DFT results

Formula & Case & Functional & Remark & Length of the new C-Hf bond in the product [Å] \\
\hline
amorphous HfO2 with 6.7 F/nm² & ligand transfer F* + B(CH3)3 → CH3* + BF(CH3)2, which hands CH3 to a top Hf atom (originally bonded to 5 F and 1 O), A = 1.19 nm² per surface cell & r2SCAN+rVV10 & one patch of a glass that a learned potential made; the surface is metastable, as it has a lower form & 2.19 \\